Calculated properties

According to HSE06 on r²SCAN geometries, the nearest metal to an H on metal at interstitial H (charge -1) in non-crystalline In–Ga–Zn oxide with [In]:[Ga]:[Zn] = 1:3:6 (remark: such values missed their lab check; a learned potential made the glass; some sites include a lasting rearrangement of the glass; most sites probably have a lower form) has a size of the quadrupole coupling C_Q of ⁷¹Ga (mean over 8 sites where that is Ga) of 19.7 MHz, a size of the quadrupole coupling C_Q of ⁷¹Ga (lowest of 8 sites where that is Ga) of 13.2 MHz, a size of the quadrupole coupling C_Q of ⁷¹Ga (highest of 8 sites where that is Ga) of 24.3 MHz and a scatter (1σ) of the size of the quadrupole coupling C_Q of ⁷¹Ga (over 8 sites where that is Ga) of 4.4 MHz. At the optB88-vdW on rev-vdW-DF2 geometries level, an ordered monolayer of the amine C8H19N (R-NH2 → RNH2*, R = octyl) on clean Ni(111) single-crystal surface (remark: not checked against measurements; a small difference, which magnifies errors) shows a reaction energy per added molecule (on going from 3.85 to 4.81 per nm², negative if favourable) of -1.6 eV. At the harmonic transition-state theory on r²SCAN+rVV10//rev-vdW-DF2 level, the reaction SiH3N(CH3)2* → N(CH3)2* + SiH3* on Ru/Si-terminated CsCl-type RuSi(110) precovered with 14.4 Si per nm² (0.97 nm² surface supercell) (remark: the same calculation in rev-vdW-DF2 missed its lab check on clean surfaces' barriers; the surface itself rearranges) shows a log10 of the backward rate constant in s⁻¹ (300 °C, per site at unit coverages) of 3.5. At the r²SCAN+rVV10 level, the band of the antisymmetric W-F stretch of F bonded to W (mixed with the Ga-O stretch of OH bonded to Ga and In; 2 modes per cell) at the reacting site after the step O-H* + O-WF5* → (O)2WF4* + HF (earlier: WF6 binds at O-H and loses F as HF) on amorphous InGaZnO4 with 6.9 OH per nm² (1.2 nm² cell) (remark: not checked against measurements; one small patch, and a learned potential made the glass; the product may have lower forms) shows an infrared intensity (per cell, field normal to the surface) of 18 km/mol.